According to PET-MAD-S 1.6 (machine-learned potential), V5 W4 [I4/mmm] has a G$_{VRH}$ of 68.86 GPa, a polycrystalline Young's modulus (Hill) of 184.5 GPa, a C$_{11}$ of 302.8 GPa, a C$_{12}$ of 138.9 GPa, a C$_{13}$ of 133.0 GPa and a C$_{33}$ of 307.3 GPa.
According to r2SCAN, Ag substituting for Cu in Hf2CuAs4 [P-4m2] (1 in 4) has an a-axis lattice constant of 3.732 Å, a unit cell dimension c of 9.355 Å, a mean dopant–neighbour distance over the 4 closest atoms of 2.540 Å and a volume change per atom of 2.075 %.